{"formula": "Cs2Ge2Se5", "sg": "P-43m", "xc": "HSE06 with spin-orbit coupling", "band gap with spin-orbit coupling in HSE06 [eV]": 2.80, "spin splitting at the valence edge in HSE06 [meV]": 1, "spin splitting at the conduction edge in HSE06 [meV]": 0.000, "linear coefficient of the conduction edge's spin splitting in HSE06 [eV Å]": 0.00, "share of Rashba's pattern in the conduction edge's spins in HSE06 [%]": 0.00, "valley splitting of the valence edge in HSE06 [meV]": 0.000}
{"formula": "ordered W0.5Mo0.5N2H2", "sg": "P-6m2", "xc": "HSE06 with spin-orbit coupling", "band gap with spin-orbit coupling in HSE06 [eV]": 1.82, "spin splitting at the valence edge in HSE06 [meV]": 456, "spin splitting at the conduction edge in HSE06 [meV]": 17, "valley splitting of the valence edge in HSE06 [meV]": 456, "excess of the least direct gap over the band gap with spin-orbit coupling in HSE06 [eV]": 0.00}
{"formula": "Zn4Be12PoSe15", "sg": "Cm", "xc": "HSE06 with spin-orbit coupling", "band gap with spin-orbit coupling in HSE06 [eV]": 2.30, "spin splitting at the valence edge in HSE06 [meV]": 27, "linear coefficient of the valence edge's spin splitting in HSE06 [eV Å]": 0.55, "share of Rashba's pattern in the valence edge's spins in HSE06 [%]": 60, "share of the valence edge's spins on one axis in HSE06 [%]": 97, "overall share of the valence edge's spins on one axis in HSE06 [%]": 88}
{"formula": "Cu2CdSiS4", "sg": "I-42m", "measured": "Cu2CdSiS4 (orthorhombic, Pmn21): band gap 2.45 eV", "xc": "HSE06 with spin-orbit coupling", "band gap with spin-orbit coupling in HSE06 [eV]": 2.29, "spin splitting at the valence edge in HSE06 [meV]": 0.000, "linear coefficient of the valence edge's spin splitting in HSE06 [eV Å]": 0.07, "share of Rashba's pattern in the valence edge's spins in HSE06 [%]": 0.00, "spin splitting at the conduction edge in HSE06 [meV]": 0.000, "linear coefficient of the conduction edge's spin splitting in HSE06 [eV Å]": 0.02}
{"formula": "InAl2As3", "sg": "Cmc21", "xc": "HSE06 with spin-orbit coupling", "band gap with spin-orbit coupling in HSE06 [eV]": 1.97, "split-off energy of the valence edge in HSE06 [eV]": 0.348, "spin splitting at the valence edge in HSE06 [meV]": 0.000, "linear coefficient of the valence edge's spin splitting in HSE06 [eV Å]": 0.00, "share of Rashba's pattern in the valence edge's spins in HSE06 [%]": 0.00, "spin splitting at the conduction edge in HSE06 [meV]": 0.000}
{"formula": "Mg2Be6Te7Se", "sg": "P-4m2", "xc": "HSE06 with spin-orbit coupling", "band gap with spin-orbit coupling in HSE06 [eV]": 2.25, "spin splitting at the valence edge in HSE06 [meV]": 0.000, "linear coefficient of the valence edge's spin splitting in HSE06 [eV Å]": 0.01, "share of Rashba's pattern in the valence edge's spins in HSE06 [%]": 0.00, "spin splitting at the conduction edge in HSE06 [meV]": 0.000, "linear coefficient of the conduction edge's spin splitting in HSE06 [eV Å]": 0.00}